Simulation summary

crystal	symmetry	case	functional	result	experimental value
rhombohedral Mo1 Rh1	R3̄m	Pt-on-Rh substitution (PtRh), in-plane biaxial strain of -1%, (0001) orientation (pseudocubic {111}), 1-in-16 substitution	r²SCAN+rVV10	electronic DOS in a window of about ±0.4 eV centered on the Fermi energy 0.900 states/eV per atom	-
trigonal Ge3 Si2 Sn1	P3m1	(112̄0) face, 4.1 Å slab, dangling bonds saturated with H	DFT (PBEsol)	valence band maximum below the vacuum level 4.96 eV	-
tetragonal B1 W2	I4/mcm	ε_biaxial = -2%, strain plane (001)	BLYP	electronic DOS in a window of about ±0.4 eV centered on the Fermi energy 0.555 states/eV per atom	-
rock-salt ScBi	Fm-3m	-	DFT (PBEsol)	length of lattice vector a 5.937 Å; mass density 8.062 g/cm^3; average nearest-neighbour interatomic distance 2.968 Å; shortest interatomic distance d_min 2.968 Å	a = 5.954 Å (NaCl type, X-ray diffraction)